Crystal, Symmetry, Theory, Remark, Highest Γ-point phonon frequency [cm-1]
Pd-Au-Ag-In compound PdAuAgIn, I-4m2, PET-OMat-S (machine-learned potential), without LO-TO splitting, 151